crystal  space group  system  functional  remark  result
RuMgO3  R-3  -  DFT-PBEsol  doubtful: the average over energy may be far from the value at the Fermi level itself, and can even change the other way  density of states within about 0.2 eV of the Fermi level 0.722 states/eV per atom
AgCuNiBi  F-43m  on the lattice of AgCuNiSn  DFT (r2SCAN)  -  density of states within about 0.2 eV of the Fermi level 0.304 states/eV per atom; mean Fermi velocity 7.566 10⁵ m/s; largest spin moment on one atom 0.000 μB
silver  Fm-3m  -  rSCAN  -  density of states within about 0.2 eV of the Fermi level 0.257 states/eV per atom; mean Fermi velocity 14.76 10⁵ m/s
BiInAg  Imm2  uniaxial ε_[010] = +2%, ε⊥ = 0  DFT-PBEsol  -  density of states within about 0.2 eV of the Fermi level 0.436 states/eV per atom; mean Fermi velocity 9.317 10⁵ m/s; uniaxial stress, positive in tension 1.380 GPa
MoNbS2Se2  P3m1  -  PBE+D3(BJ)  -  density of states within about 0.2 eV of the Fermi level 0.468 states/eV per atom
Al2Cu4Pt  R3m  uniaxial strain ∥ [0001]: +0.8%  DFT-PBE  -  density of states within about 0.2 eV of the Fermi level 0.335 states/eV per atom; energy relative to the unstrained cell 0.552 meV/atom; uniaxial stress, positive in tension 1.414 GPa
B2 YMg  -  -  DFT (r2SCAN)  -  density of states within about 0.2 eV of the Fermi level 1.164 states/eV per atom; mean Fermi velocity 3.503 10⁵ m/s
Ge3Si3C2  P3m1  -  DFT (LDA)  -  density of states within about 0.2 eV of the Fermi level 0.220 states/eV per atom